First-principles data

We ran DFT-PBEsol on N2TaW in P31m (remark: doubtful) and found that its intrinsic resistivity at 300 K is 97 μΩ cm.
When AlAs2Ga2InN2 in Pm (at 6 GPa) is calculated with hybrid DFT (HSE06), the mean atomic volume is 16 Å3/atom.
We ran hybrid DFT (HSE06) on MgPb4Se5 in R3m and found that its calculated minimum direct band gap is 1.629 eV.
We ran hybrid DFT (HSE06) on LaMn2Si2 in I4/mmm (remark: doubtful) and found that its min. optical phonon freq. at Γ (imag. as negative) is 137.4 1/cm.
We ran MS2 on Ag2Al2SSe3 in C2 (remark: doubtful: this method may have relaxed the cell to another structure than the given one) and found that its ΔH_mix relative to AgAlSe2 (I-42d) and AgAlS2 (I-42d) is 2.291 meV per atom.
When Al2In3N8Sc3 in P2/m is calculated with DFT (LDA) (remark: doubtful: it includes the strain energy of another functional's geometry), the formation energy from the elements is -1.2 eV/atom.
When silver(II) oxide in P42/mmc is calculated with vdW-DF, the density of states N(E) averaged over approximately EF ± 0.2 eV is 0.478 states/eV per atom and the ⟨vF⟩ is 3.355 10⁵ m/s.
We ran TM on AlC2Ta3 in P63/mmc (at 16 GPa) and found that its density of states N(E) averaged over approximately EF ± 0.4 eV is 0.151 states/eV per atom.
We ran DFT (r2SCAN) on AlIn2N3 in P3m1 (-3% biaxial strain in the (0001) plane, other dimensions held) and found that its average nearest-neighbor distance is 1.983 Å, its minimum first-shell coordination distance d_min of N is 1.832 Å and its longest N–X distance (X = first-shell neighbor) is 2.153 Å.
When AuIr2Ti in P4/mmm is calculated with hybrid DFT (HSE06), the calculated bandgap energy is 0.0 eV.
We ran DFT-PBEsol on BiFrN2 in Fd-3m and found that its mean atomic volume is 28 Å3/atom.
When 1T-SnSe2 in P-3m1 is calculated with DFT (LDA), the strong optical absorption onset E_onset at 10 μm⁻¹ is 1.361 eV, the reflectivity R(λ = 589 nm) is 38.38 %, the index of refraction n for 589 nm light is 3.835, the optical constant k at λ = 589 nm is 1.233, the index of refraction n for 193 nm light is 1.184 and the optical constant k at λ = 193 nm is 2.435. As measured, it has a refractive index of 3.26 (at 589 nm, middle principal value).
We ran DFT (LDA) on Ag2BaP2Sr in P-3m1 (remark: doubtful: the gap is so narrow that the bands may be crossed or inverted) and found that its calculated minimum direct band gap is 0.097 eV.
When AsB4N2P in P3m1 is calculated with MS-B86bl, the density of states N(E) averaged over approximately EF ± 0.2 eV is 0.051 states/eV per atom.
When InLaYZn in F-43m is calculated with MS2, the mean atomic volume is 26 Å3/atom.
When In3AsS2 in Immm is calculated with DFT (r2SCAN), the density of states N(E) averaged over approximately EF ± 0.2 eV is 0.253 states/eV per atom.